Simulation summary

Q: What does RPBE ΔSCF on r²SCAN+rVV10 geometries give for a surface Co atom (bonded to 9 Co, and to N of the adsorbate; 0.1 Å above the adsorbate-free surface's top heavy atom; one of 3 alike) beside the adsorbed product of the step NMe2* → NMe* + CH3* (earlier: NMe2 is adsorbed alone) on clean Co(0001) (surface concentration Γ = 1.19 nm⁻²) (remark: its lab check passed, but had no case like this; its calibration, in a metal, may not carry over; the product may have lower forms; about the mean of a spin-split line)?
A: The Co 2p3/2 BE (vs. E_F, one-point calibration to experiment) is 778.26 eV.